[PBEsol] ScPdSi (P31m), Y_Sc center, 1 in 9: electronic DOS in a window of about ±0.4 eV centered on the Fermi energy = 0.533 states/eV per atom
[LDA] Sn3S4Se2 (R3), sheet, 3 layers (remark: doubtful): VBM depth below vacuum = 6.21 eV